Relaxed structures from a DFT study of the gas-phase oxidative addition IrCl(CO)3 + SiH2Cl2 → Ir(SiH2Cl)Cl2(CO)3

They can include metastable forms and fragments. Learned potentials proposed many of the starting structures.

A free molecule (3 C, 3 Cl, 2 H, 1 Ir, 3 O and 1 Si atoms, singlet), relaxed in ωB97X-D3(BJ):
13
pbc="F F F"
Ir 0.015 -0.54 0.083
C 0.031 -2.659 0.363
O 0.169 -3.757 0.561
C -0.615 -0.43 -1.71
O -0.961 -0.334 -2.785
C -1.654 -0.127 0.911
O -2.625 0.133 1.428
Cl 0.915 -0.441 2.26
Cl 2.187 -0.71 -0.822
Si 0.663 1.744 -0.091
H 1.855 2.012 0.725
H 0.862 2.112 -1.511
Cl -0.843 2.998 0.589
